GGA-PBEsol run on CMoNTi (#8) finished: formation energy = -0.65 eV/atom
WC run on defect chalcopyrite CdAl2S4 (I-4) finished: formation energy = -1.00 eV/atom
LDA run on Cu3SeTe2 (#187) (remark: doubtful: it includes the strain energy of another functional's geometry) finished: formation energy = 0.03 eV/atom
GGA-PBE run on Al2O6RuSc (#146) finished: formation energy = -2.46 eV/atom
PET-OMat-S (machine-learned potential) run on CoPdSi4 (#166) finished: formation energy = -0.34 eV/atom
GGA-PBE run on ILaNaSb (#123) finished: formation energy = -1.18 eV/atom
PET-OMat-S (machine-learned potential) run on BaNi2As2 (C2/m) finished: formation energy = -0.64 eV/atom
MACE-MPA-0 (machine-learned potential) run on C4HfNb3 (#59) finished: formation energy = -0.59 eV/atom
WC run on beta1-Cu3Al (Fm-3m) (remark: doubtful: it includes the strain energy of another functional's geometry) finished: formation energy = -0.18 eV/atom [observed: Cu3Al (phase not stated): formation enthalpy -16.8 kcal/mol (298 K)]
GGA-PBEsol run on Co9Mg5Sb7 (#174) finished: formation energy = -0.07 eV/atom
SevenNet-l3i5 (machine-learned potential) run on NiAs-type CrTe finished: formation energy = -0.09 eV/atom
MACE-MPA-0 (machine-learned potential) run on CdZn3Se2Te2 (P-4m2) finished: formation energy = -0.57 eV/atom
GGA-PBEsol run on HfS4W (#187) (remark: doubtful: it includes the strain energy of another functional's geometry) finished: formation energy = -1.08 eV/atom
vdW-DF-C09 run on AlGe2SbTe5 (#156) (remark: doubtful: it includes the strain energy of another functional's geometry) finished: formation energy = -0.19 eV/atom
MACE-MPA-0 (machine-learned potential) run on NiP4Sn3 (#121) finished: formation energy = -0.12 eV/atom
r²SCAN run on GeNbSi7W3 (#44) (remark: doubtful: it includes the strain energy of another functional's geometry) finished: formation energy = -0.28 eV/atom
MACE-MPA-0 (machine-learned potential) run on RuOS (Cmmm) (remark: doubtful: it relaxed to a cell whose proportions differ from the given one's by over 8%) finished: formation energy = -0.52 eV/atom
LDA run on Ba4O12TaZr3 (#229) finished: formation energy = -3.60 eV/atom
TPSS run on rhombohedral double perovskite Ba2BiO6Ta (remark: doubtful: it includes the strain energy of another functional's geometry) finished: formation energy = -2.57 eV/atom
GGA-PBE run on Mo3Se2Te6W (#44) (remark: doubtful: it includes the strain energy of another functional's geometry) finished: formation energy = -0.27 eV/atom
GGA-PBEsol run on Ba2O6RuTa (#123) finished: formation energy = -2.54 eV/atom
PET-OMAD-S (machine-learned potential) run on PtSi3W2 (#8) finished: formation energy = -0.23 eV/atom
MACE-MPA-0 (machine-learned potential) run on C3NbZr2 (#164) finished: formation energy = -0.79 eV/atom
r²SCAN run on Pd4PbSi (Pmmn) (remark: doubtful: it includes the strain energy of another functional's geometry) finished: formation energy = -0.37 eV/atom
GGA-PBE run on Co8Ge7Ni8Ti6 (#225) finished: formation energy = -0.43 eV/atom
SevenNet-0 (machine-learned potential) run on BO4Sb (#141) finished: formation energy = -1.73 eV/atom
MACE-MPA-0+D3(BJ) (machine-learned potential) run on Ba2O6TaY (#123) finished: formation energy = -3.33 eV/atom
AM05 run on Ge7Si5 (Cm) finished: formation energy = 0.02 eV/atom
GGA-PBE run on Pb4S2SeTe (#160) finished: formation energy = -0.50 eV/atom
r2SCAN+rVV10 run on MgGe2SnO5 (P3m1) finished: formation energy = -1.48 eV/atom
PET-OMAD-S+D3(BJ) (machine-learned potential) run on Ga8Se7S (Pm) finished: formation energy = -0.54 eV/atom
r²SCAN run on BiKO6Zr2 (#25) (remark: doubtful: it includes the strain energy of another functional's geometry) finished: formation energy = -2.87 eV/atom